With WC, we obtain for CrVZrN3 (P3m1) (remark: doubtful: it includes the strain energy of another functional's geometry) a ΔH_f of -1.18 eV per atom.

With PET-OMat-S (machine-learned potential), we obtain for Zn3CuO (Pm-3m, #221) (remark: without LO-TO splitting) a highest phonon wavenumber at q = 0 (without LO–TO splitting) of 360 cm-1.